Bi2Te3 (space group R-3m), sheet, 1 layer by HSE06+D3(BJ) → EA 4.23 eV; vs observed: Bi2Te3 (R-3m): electron affinity 5.2 eV
GaAl5N6(10-10) (space group P31m, no. 157), slab thickness = 9.4 Å by LDA → EA 3.20 eV
Al3Ga2NP4(010) (space group Cm, no. 8), slab thickness = 5.6 Å by HSE06@PBE → EA 4.60 eV
O3-CrKS2(11-20), slab thickness = 7.2 Å by PBEsol → EA 3.20 eV
AlBN2, (11-20)-oriented slab, thickness ≈ 7 Å, As substituted for the outermost N by PBE+D3(BJ) → EA 3.80 eV
NaCl-type SrO(001), slab thickness = 10.4 Å by PBEsol → EA 1.14 eV; vs observed: SrO (Fm-3m): electron affinity 1 eV
beta-Si3N4(0001), slab thickness = 4.4 Å by PBE → EA 4.62 eV; vs observed: Si3N4 (amorphous): electron affinity 2.1 eV
chalcopyrite GaAgSe2(110) (space group I-42d, no. 122), slab thickness = 4.3 Å by AM05 → EA 3.67 eV
ordered In0.5Al0.5P0.5As0.5(11-20) (space group R3m, no. 160), slab thickness = 6.1 Å by RPBE → EA 4.65 eV
AlGa3N3P(010) (space group Cm, no. 8), slab thickness = 5.0 Å by PBEsol → EA 4.07 eV
CsCNO(010) (space group Pnma, no. 62), slab thickness = 9.6 Å by HSE06@PBE → EA 0.89 eV
pyrite-type CdS2(001) (space group Pa-3, no. 205), slab thickness = 15.7 Å by PBE (remark: doubtful: the k-points may have missed a band edge, or a crossing of bands) → EA 3.74 eV
TlSe-type InTlS2(100), slab thickness = 3.9 Å by PBEsol → EA 4.15 eV
PbSb2Te4 (space group R-3m, no. 166), 2D form, 1 monolayer by LDA → EA 4.49 eV
ordered Sc0.5In0.5N(100) (space group C2/m, no. 12), slab thickness = 20.4 Å by PBE → EA 2.43 eV
hexagonal diamond Si(0001) (space group P63/mmc, no. 194), 12.7 Å layer with hydrogen surface passivation by PBEsol → EA 3.88 eV
PbCdTe2 (space group R-3m), (11-20) surface, 8.8 Å film by LDA → EA 4.47 eV
BiSb3Se2Te4, 2D form by HSE06@PBE → EA 4.13 eV
MgCdTe2 (space group R3m), (11-20) surface, 9.3 Å film by r²SCAN+rVV10 → EA 3.59 eV
ordered Cd0.5Hg0.5Te(11-20) (space group P3m1, no. 156), slab thickness = 6.9 Å by HSEsol → EA 3.79 eV
ZrO2 (space group P42/nmc), (100) surface, 16.3 Å film by revTPSS → EA 2.10 eV; vs observed: ZrO2 (phase not stated): electron affinity 2.5 eV
2H-WTe2, 2D form, 4-layer slab by r²SCAN+rVV10 → EA 3.77 eV
monoclinic Ag2CO3(001), slab thickness = 5.0 Å by PW91 → EA 4.33 eV
ordered Mg0.75Zn0.25O(11-20) (space group P3m1, no. 156), slab thickness = 4.9 Å by WC → EA 2.79 eV
Hg3S2Se (space group I-4m2), (100) surface, 4.2 Å film by PBE → EA 4.00 eV
ordered Cd0.75Hg0.25Cl1.25Br0.75 (space group Cm, no. 8), 2D form, 1 monolayer by HSE06@PBE → EA 4.31 eV
clinopyroxene MgGeO3(001) (space group C2/c, no. 15), slab thickness = 5.1 Å by HSEsol (remark: doubtful: the cells may differ in a second way, such as a distortion that only some of them made, so their differences needn't come from the stated change) → EA 3.30 eV
SnGe5(010) (space group Imm2, no. 44), 6.2 Å layer with hydrogen surface passivation by PBEsol → EA 3.76 eV
TiSnF8 (space group Cmmm), sheet, 2 layers by PBE+D3(BJ) → EA 6.84 eV
ordered Sn0.25Ge0.75Se (space group P21/m, no. 11), 2D form, 2-layer slab by LDA → EA 4.06 eV
MoSeTe, neutral tellurium-on-selenium antisite in a sheet, 36 atoms per supercell by HSE06@PBE (remark: doubtful) → EA 3.74 eV
chalcopyrite AlCuS2(110) (space group I-42d, no. 122), slab thickness = 3.7 Å by LDA → EA 3.33 eV